Within r2SCAN on r2SCAN+rVV10 geometries, a surface Cu atom (bonded to 9 Cu, and to I of the adsorbate; level with the adsorbate-free surface's top heavy atom; one of 3 alike) beside adsorbed atomic I on uncovered (111) face of copper (adsorbed at a surface density of 1.14 × 10¹⁴ per cm²) is found to have a Cu Bader charge (ground state) of 0.06 e and a net Bader charge of the core-ionized copper atom, core-hole charge included of 0.56 e.